{"formula": "GaSb", "sg": "F-43m, no. 216", "case": "knocked-on gallium atom, bonded to 4 Sb, 144-atom cell at 0 K, kicked along [-1 1 0.2], 43° from pointing at a bonded neighbour, on a line that passes 0.6 Å from the Ga atom 4.3 Å ahead, one trajectory after a recoil of 7.57 eV", "xc": "r2SCAN molecular dynamics", "time to peak potential energy [fs]": 222.9, "PKA displacement at the potential energy maximum [Å]": 4.18, "minimum Ga–Ga distance reached in the cell [Å]": 2.61, "d_min(Ga–Sb) reached in the cell [Å]": 2.15, "minimum Sb–Sb distance reached in the cell [Å]": 3.12}